First-principles data

Compound & Symmetry & System & Theory & Remark & Result & observed \\
\hline
MnFeAl & P4/nmm & - & DFT-PBEsol & - & E$_{f}$ -0.25 eV per atom & - \\
InAgSe$_{2}$ & R-3m & +1.5% biaxial (11-20) strain at constant perpendicular cell length & DFT-r2SCAN & - & computed band gap 0.00 eV & unstrained InAgSe2 (chalcopyrite, I-42d): band gap 1.24 eV \\
MgZnO2 & R3m & +2% biaxial strain in the (0001) plane & DFT-PBEsol & - & volume per atom 12.2 Å3/atom & - \\
ordered PbSnSeS$_{0.5}$Te$_{0.5}$ & Cm & +2% isotropic strain within the (001) plane & DFT-HSE06 & - & volume per atom 29.7 Å3/atom & - \\
KLiZrF6 & P312 & - & WC & - & computed minimum direct band gap 7.093 eV & - \\
Mn$_{3}$Nb$_{2}$Ta & P4/mmm & - & HSEsol & - & wavenumber of the lowest-lying optical phonon at the Brillouin zone centre (negative if imaginary) 103.1 cm^-1 & - \\
SnAlMg$_{6}$ & P4/mmm & - & PET-OMat-S (machine-learned potential) & - & wavenumber of the lowest-lying optical phonon at the Brillouin zone centre (negative if imaginary) 82.84 cm^-1 & - \\
NbTa$_{4}$CN$_{4}$ & P3m1 & - & DFT-PBEsol & - & wavenumber of the lowest-lying optical phonon at the Brillouin zone centre (negative if imaginary) 84.27 cm^-1; phonon contribution to the basal-plane electrical resistivity at 300 K 15.25 μΩ·cm; phonon-induced electrical resistivity in the c direction at 300 K 191.7 μΩ·cm; electron-phonon coupling strength λ 0.207; electron mean free path at 300 K 9.550 nm & - \\
Zr2Nb & Cmcm & - & DFT (LDA) & - & electronic DOS in a window of about ±0.4 eV centered on the Fermi energy 1.441 states/eV per atom & - \\
Pt$_{5}$Ru & C2/m & - & r2SCAN+SOC & doubtful: it includes the strain energy of another functional's geometry & E$_{f}$ 0.01 eV per atom & - \\
Sr$_{2}$Ca$_{2}$Mg$_{2}$P$_{2}$BiSb & Cm & - & DFT-HSE06 & - & computed band gap 1.32 eV & - \\
AlLiI$_{4}$ & I-4 & -0.5% isotropic strain within the (100) plane & PET-MAD-S 1.6 (machine-learned potential) & without LO-TO splitting & highest optical phonon frequency at Γ 335 cm^-1 & - \\
InAuPd$_{4}$ & C2/m & under 9 GPa pressure & TM & - & electronic DOS in a window of about ±0.2 eV centered on the Fermi energy 0.445 states/eV per atom & - \\
FeScBa$_{2}$O$_{6}$ & Fm-3m & - & AM05 & not the ground state & volume per atom 12.6 Å3/atom & - \\
ordered Mg$_{0.4}$Zn$_{0.6}$S$_{0.4}$Te$_{0.6}$ & Imm2 & - & MACE-MPA-0 (machine-learned potential) & - & isotropic shear modulus μ (Hill approximation) 18.53 GPa; Young's modulus (Voigt–Reuss–Hill average) 48.38 GPa; highest Γ-point phonon frequency of the simulation cell 304.0 cm^-1; ν$_{VRH}$ 0.306; polycrystalline longitudinal sound velocity 3.966 km/s; v$_{t}$ (polycrystal) 2.099 km/s & - \\
RuIrSi$_{2}$ & Pmn2$_{1}$ & - & optB88-vdW & - & computed band gap 0.00 eV & - \\
InLiP & P-3m1 & - & B1WC & - & computed minimum direct band gap 1.474 eV & - \\
BeLiAs & P4/nmm & -1.5% isotropic strain within the (100) plane & r2SCAN+D3(BJ) & - & strain energy E$_{s}$ 3.305 meV atom⁻¹; mean in-plane stress σ$_{∥}$ (positive = tensile) -2.561 GPa & - \\
ordered Na$_{0.75}$Li$_{0.25}$H & Pm-3m & - & WC & - & directionally averaged hole effective mass (harmonic mean) 0.978 mₑ & - \\
CsKBr2 & R-3m & at 2 GPa & DFT-PBEsol & - & volume per atom 36.3 Å3/atom & - \\
MgRbH$_{2}$F & P4/mmm & +2.25% strain applied along the [110] axis & DD-RSH-CAM & - & computed band gap 5.41 eV & - \\
Mg$_{4}$RbP$_{2}$Sb & P4/mmm & - & DFT (LDA) & - & computed minimum direct band gap 0.962 eV & - \\
Sn$_{2}$CaTe$_{3}$ & P-3m1 & - & DFT-PBEsol & - & wavenumber of the lowest-lying optical phonon at the Brillouin zone centre (negative if imaginary) 55.43 cm^-1 & - \\
V$_{2}$CdO$_{6}$ & C2/m & - & PBEsol+U+D3(BJ)-ATM & - & average electronic part of the relative permittivity 4.562; isotropically averaged refractive index n(λ → ∞) 2.136 & - \\